Calculated properties

Compound; Case; Theory; Remark; Result
SiOCH model surface of methylated a-SiO2 (2.8 Si-CH3/nm², 1.4 OH/nm²); "reaction [C2H3O2]* + Ta(NMe2)5 → NMe2* + [C2H3O2]Ta(NMe2)4 (Ta(NMe2)5 = pentakis(dimethylamido)tantalum) at a full inhibitor layer of acetic acid (bound by AcOH + OH* → C2H3O2* + H2O; 0.7 per nm²), in-plane cell area 1.45 nm²"; r²SCAN+rVV10; "one patch of a glass that a learned potential made; the slab may have a lower form"; "atoms-in-molecules (AIM) charge of the reacting Si atom at the transition state 3.28 e; atoms-in-molecules (AIM) charge of the reacting O atom at the transition state -1.31 e; atoms-in-molecules (AIM) charge of the reacting Ta atom at the transition state 2.66 e; atoms-in-molecules (AIM) charge of the reacting N atom at the transition state -1.42 e"
MeOH adsorbed on Si(100)-(2×1), with one Cl on each dimer atom; associative (non-dissociative) adsorption at 0.85 nm⁻²; r²SCAN+rVV10; -; "surface deformation energy 0.00 eV; deformation energy of the adsorbate 0.00 eV; interaction energy of adsorbate and substrate frozen in their adsorbed geometries -0.23 eV; ΔEc,nl on adsorption (nonlocal dispersion term) -0.11 eV; adsorption-induced change in zero-point energy 0.02 eV; highest harmonic wavenumber of the adsorbate 3794 1/cm"
clean amorphous InGaZnO4 surface; C atom (bonded to O and W, and to O of the surface) of intact adsorbed W(CO)6, areal coverage of 0.86 per square nanometer; r²SCAN on r²SCAN+rVV10 geometries; "one small patch, and a learned potential made the glass; a bond of the surface opens; less sure, as electrons probably drifted into a level that the hole pulls down"; "Bader charge of C with the core hole (hole charge included) 0.37 e; Bader electron gain ΔN of the adsorbate in response to core ionization (overestimates the transferred charge) 0.87"
surface reaction Ru(C2H5)(ads) + O(ads) → Ru(CH3CH)(ads) + OH(ads) on Ru(10-11); -; optB88-vdW//rev-vdW-DF2; "the same calculation in rev-vdW-DF2 missed its lab check; the barrier may be too low, as DFT didn't follow the whole path"; activation barrier from reactants adsorbed at infinite separation 1.53 eV
fluorinated monoclinic HfO2(-111), with 18.3 F per nm²; one impact of a neutral 15 eV Ar atom, incident along the normal, on a line that passes 1.14 Å from F 1.0 Å above the top and 1.30 Å from Hf 0.5 Å below the top, slab at 0 K, depths below the host's highest atom, negative above it; r²SCAN molecular dynamics; one trajectory, not a mean; "depth coordinate of the projectile at time 1.3 fs -4.02 Å; depth coordinate of the projectile at time 8.9 fs -3.37 Å; depth coordinate of the projectile at time 16.7 fs -2.72 Å; depth coordinate of the projectile at time 25.1 fs -2.09 Å; depth coordinate of the projectile at time 35.6 fs -1.49 Å; depth coordinate of the projectile at time 52.1 fs -0.94 Å"
decomposition of adsorbed SiH2OC(CH3)(CHC(CH3)(O)) to adsorbed acetylacetonate and adsorbed SiH2 on the silicon-terminated (011) face of RhSi in the MnP structure (indexed with b < a < c); acac: acetylacetonate; r²SCAN+rVV10//rev-vdW-DF2; the same calculation in rev-vdW-DF2 missed its lab check; forward activation barrier from the adsorbed reactant 1.29 eV
the reaction CH3CHCH2* → CH3CCH2* + H* on Mo(110); -; harmonic transition-state theory on rev-vdW-DF2; this method missed its lab check on barriers; "log10 of the rate constant of the forward reaction in s⁻¹ at 200 °C 10.1; log10 of the rate constant of the forward reaction in s⁻¹ at 300 °C 10.7; log10 of the rate constant of the forward reaction in s⁻¹ at 400 °C 11.1; log10 of the reverse rate coefficient in s⁻¹ per surface site at 300 °C, for unit coverages of the reacting species 5.0; log₁₀ of the surface reaction probability per collision from the gas phase at 300 °C 0.0"
a-Al2O3 (7.2 OH/nm²); "surface O atom (bonded to H and 2 Al; donating an H bond to O; 2.5 Å below the adsorbate-free surface's top heavy atom) beside intact adsorbed Hf(OMe)4, areal coverage of 0.90 per square nanometer"; r²SCAN+rVV10; "one small patch, and a learned potential made the glass; the surface is metastable, as it has a lower form; partly dissociated, with a bond stretched by over 18%; a bond of the surface opens"; "d(O–H) 1.00 Å; shortest O–Al bond length 1.78 Å; distance from O to its farthest bonded Al neighbor 1.82 Å; H···A contact length of the donated hydrogen bond (A = O) 1.70 Å"